{"compound": "a free-standing (100) film of 8 cation layers cut from rock salt (Fm-3m) AlN", "system": "2×2 cell, with 2 HF taken up on each face per 32 Å² cell", "method": "r2SCAN+rVV10", "remark": "not checked against measurements", "ΔE of the parent bulk phase versus wurtzite (P63mc) [meV per cation]": 289.1}
{"compound": "cubic GaN (100) slab model (rock salt, Fm-3m, 8 cation layers, no substrate)", "system": "(2×2) surface cell of 36 Å², 2 HF adsorbed per side", "method": "r2SCAN+rVV10", "remark": "not checked against measurements", "ΔE of the parent bulk phase versus wurtzite (P63mc) [meV per cation]": 867.8}